DFT results

Formula  Space group  Theory  Remark  Hole effective mass (harmonic mean over directions) [m_e]
sodium lithium sulfide NaLiS$_2$  C2/m, monoclinic  r²SCAN  doubtful  1.392
Y$_4$In$_4$AlGaN$_{10}$  P2/m, monoclinic  vdW-DF-cx  -  0.648
scandium tantalum niobium oxide Sc$_2$TaNbO$_8$  P2, monoclinic  r²SCAN  doubtful  2.696
Pb4Hf3ZrS12  Pm  WC  -  0.561